Computed values

Within DFT-HSE06, a random alloy of Hf0.625Cr0.375O2 (P21/c) is found to have a theoretical band gap of 2.63 eV.